Calculated properties

Compound & Symmetry & System & Method & Remark & Result \\
\hline
β-Ga$_2$O$_3$ & - & hydrogen interstitial next to an oxygen self-interstitial, in its lowest form at each charge & r²SCAN & the pair may not be bound; not checked against measurements & relaxation volume for q = +2, E$_F$ at the VBM 11.6 Å3; relaxation volume of the defect with charge +2, electron chemical potential at the CBM 26.0 Å3 \\
monoclinic ZnGaInO$_4$ & #10 & indium self-interstitial, with its cations ordered, in its lowest form at each charge & HSE & not checked against measurements & relaxation volume for q = +3, E$_F$ at the VBM 32.1 Å3; relaxation volume of the defect with charge +3, electron chemical potential at the CBM 43.2 Å3; gradient of formation energy against tensile biaxial strain, (001) plane, charge +3, p-type limit (E$_F$ at VBM) 231 meV/%; first derivative of the defect formation energy with respect to tensile strain, [100] uniaxial stress, q = +3, Fermi level pinned at the top of the valence band 19 meV/% \\